First-principles data

- Li2BaAu3 [Cmcm]: r2SCAN+rVV10 formation energy -0.59 eV per atom
- Ni6CdSb [Fm-3m, no. 225]: r2SCAN meta-GGA mean energy of a set of vacancies 1.00 eV
- WRh(001) surface [Pmma, no. 51]: RPBE adsorption energy of whole N2 in RPBE -0.07 eV
- AgFe(SeO3)2 [Pna2_1, no. 33]: r2SCAN+U bulk modulus 55 GPa
- Zr8Sn4CN3 [P-3m1, no. 164]: r2SCAN meta-GGA net magnetic moment 0.00 μB per atom
- AlSb(BO3)2 [C2]: the study of doping limits (r2SCAN, against HSE06's band edges) n-type doping limit below the conduction-band bottom 1.38 eV
- HoMoC2 [Pnma, no. 62]: r2SCAN meta-GGA density 9.23 g/cm³, energy above competing phases 21 meV/atom, states at Fermi level 0.34 per eV per atom
- ZrCoSi3 [Cmmm, no. 65]: r2SCAN meta-GGA formation energy -0.62 eV per atom
- BiGaTe2 [R-3m, no. 166]: r2SCAN+rVV10 net magnetic moment 0.00 μB per atom
- ErInO3 [P63cm]: r2SCAN+rVV10 volume 13.6 Å³ per atom
- Cu2MgSiTe4 [I-42m, no. 121]: r2SCAN+rVV10 net magnetic moment 0.00 μB per atom
- SrCdO2 [P4/mmm, no. 123]: HSE06 with spin-orbit coupling excess of the least direct gap over the band gap by HSE06 with spin-orbit coupling 0.51 eV, narrowing of HSE06's band gap by spin-orbit coupling 0.00 eV
- Ba7Sr8PrO16(10-14) surface [R-3m, no. 166]: r2SCAN meta-GGA surface energy 0.47 J/m²
- Ag2MgGeS4 [I-4, no. 82]: HSE06 hybrid DFT net magnetic moment 0.00 μB per atom
- ordered FeGa0.25Al0.75 [I4/mmm, no. 139]: r2SCAN meta-GGA formation energy -0.15 eV per atom
- TbTcAl [Imma]: r2SCAN meta-GGA density 8.36 g/cm³, energy above competing phases 1 meV/atom, states at Fermi level 0.62 per eV per atom
- LaPd6Si4 [P-6m2]: r2SCAN meta-GGA formation energy -0.79 eV per atom
- HfZr2N4 [Cmc21]: r2SCAN meta-GGA net magnetic moment 0.00 μB per atom
- Ca2CdP2 [Cmc2_1, no. 36]: r2SCAN meta-GGA formation energy -1.09 eV per atom
- K3AuSe2 [R-3c]: DD-r2SCANH with spin-orbit coupling excess of the least direct gap over the band gap by DD-r2SCANH 0.11 eV
- Ca2AlSnSi2O9F [P1, no. 1]: r2SCAN meta-GGA bulk modulus 126 GPa
- K2Cd3SnP4 [Cm, no. 8]: HSE06 hybrid DFT volume 26.2 Å³ per atom
- alpha-MgPd3 [I4/mmm], (112) surface: r2SCAN meta-GGA surface energy 1.56 J/m²
- Gd2SCl4 [C2/c, no. 15]: r2SCAN meta-GGA (remark: the magnetic order is undecided) largest atomic moment 6.97 μB, magnetisation 0.00 T, lead of parallel spins over the best other order -1 meV per magnetic atom
- Ba2MgF6 [I4/mmm], (100) surface: r2SCAN meta-GGA surface energy 0.61 J/m²
- Cs7Fe4F15 [P2_1/c, no. 14]: r2SCAN+U largest atomic moment 3.41 μB, magnetisation 0.00 T, lead of parallel spins over the best other order -10 meV per magnetic atom
- Tb2MgGe2(110) surface [P4/mbm, no. 127]: r2SCAN meta-GGA surface energy 1.41 J/m²
- CaCu2In(0001) surface [P6_3/mmc, no. 194]: RPBE adsorption energy of C by RPBE 3.24 eV
- ThFe3Al2 [P6/mmm, no. 191]: r2SCAN meta-GGA bulk modulus 108 GPa
- B-Nb2O5 [C2/c]: r2SCAN meta-GGA net magnetic moment 0.00 μB per atom
- BaPtGe [P2_13, no. 198]: r2SCAN meta-GGA formation energy -1.02 eV per atom
- ordered Hg0.25Cd0.75S [P-43m, no. 215]: r2SCAN+rVV10 calculated least direct gap 1.03 eV